Crystal, Space group, Case, Functional, Remark, Result, experiment
C7H3ClN2O2, P-1, -0.8% uniaxial strain along [010], r2SCAN+D3(BJ), -, calculated bandgap energy 2.89 eV, -
Bi3SbSTe5, R3m, -, PET-OMat-S+D3(BJ) (machine-learned potential), -, lowest ω_opt(Γ) (< 0 if imaginary) 17.49 cm⁻¹, -
B19 TiAu, Pmma, at 2.5 GPa, DFT-PBEsol, -, maximum distance from Ti to its first-shell neighbors 2.910 Å; (V − V0)/V0 -1.551 %, -
Ba2Ga3Al4Ge, P-4m2, +4.5% biaxial strain in the (001) plane, PET-MAD-S 1.6 (machine-learned potential), -, "strain energy per atom 25.02 meV/atom; average in-plane normal stress (+ tensile, − compressive) 3.703 GPa", -
C2H4O2SSe, Pc, -, r2SCAN+rVV10+SOC, -, average electron effective mass 0.98 m_0, -
AgNi3Sn3, Cm, -, DFT-PBEsol, -, mean atomic volume 16.9 Å³ per atom, -
ordered Ga0.4Al0.6As0.2Sb0.8, Cm, +1% uniaxial strain along [010], sX-LDA, -, calculated bandgap energy 0.80 eV, -
RbKCuAs, P21/m, -, DFT-PBEsol, -, average electron effective mass 0.39 m_0, -
ZrTa3Ga2, Fmm2, -, OFR2, doubtful: it includes the strain energy of another functional's geometry, formation enthalpy -0.32 eV atom⁻¹, -
MgLa2Co2, Cmmm, -, BEEF-vdW, -, "near-Fermi-level density of states (DOS, window half-width ≈ 0.2 eV) 1.114 states/eV per atom; spin polarization near EF -33.06 %; maximum local spin moment 0.951 μB", -
Cs2PdSe2, Immm, -, hybrid DFT (HSE06), -, calculated minimum direct band gap 2.367 eV, -
CClN, I4mm, at 1.5 GPa, MS0, doubtful, hole effective mass mh* harmonically averaged over directions 1.462 m_0, -
ZrPtS4, I41md, -, GFN1-xTB (tight binding), -, "near-Fermi-level density of states (DOS, window half-width ≈ 0.4 eV) 0.528 states/eV per atom", -
NbPt, Pmma, -, hybrid DFT (HSE06), -, "near-Fermi-level density of states (DOS, window half-width ≈ 0.2 eV) 0.568 states/eV per atom; average band velocity magnitude at EF 6.162 10⁵ m/s", -
TiIrCu4, F-43m, +2.4% biaxial strain in the (001) plane, DFT-PBEsol, -, mean atomic volume 12.6 Å³ per atom, -
Hf2CSe MAX phase, -, "+2.4% biaxial strain in the (0001) plane, other dimensions held", DFT (LDA), -, "near-Fermi-level density of states (DOS, window half-width ≈ 0.2 eV) 0.188 states/eV per atom", -
CsSrSb, P63/mmc, -, DFT-PBEsol, -, C13 13.96 GPa; C33 35.75 GPa; C44 22.24 GPa; ν (Hill average) 0.209; polycrystalline longitudinal sound velocity 3.122 km s⁻¹; transverse wave speed cT in a polycrystalline solid 1.894 km s⁻¹, -
simple hexagonal Si, -, started as P6/mmm, DFT (r2SCAN), -, reflectance R at λ = 589 nm 60.32 %; refractive index at 589 nm 3.011; Im(ñ) at 589 nm 3.777; refractive index at 193 nm 0.535; Im(ñ) at 193 nm 2.893, Si (Fd-3m): refractive index = 3.44 (infrared)
GaBrF, P-1, -, HSE06+D3(BJ), -, calculated bandgap energy 3.74 eV, -
ScMn6Al2Ge4, P-6m2, spins alternating (10-11) planes, TASK, -, magnetic moment 0.00 μB/atom, -
GdGa2Sb, P4/mmm, -, r2SCAN+SOC, -, magnetic moment 1.75 μB/atom, -
1T-VS2, -, -0.5% biaxial strain in the (10-10) plane, rev-vdW-DF2, -, "near-Fermi-level density of states (DOS, window half-width ≈ 0.2 eV) 0.719 states/eV per atom; average band velocity magnitude at EF 3.205 10⁵ m/s; strain energy per atom 0.413 meV/atom; average in-plane normal stress (+ tensile, − compressive) -0.656 GPa", -
L12 Cu3Au, Pm-3m, -, DFT (r2SCAN), -, ν (Hill average) 0.350; polycrystalline longitudinal sound velocity 4.347 km s⁻¹; transverse wave speed cT in a polycrystalline solid 2.087 km s⁻¹; Debye temperature from elastic constants 296.7 K, Debye temperature = 284 K
Ba3PbO5, P-43m, -, DD-RSH-CAM, -, calculated bandgap energy 2.63 eV, -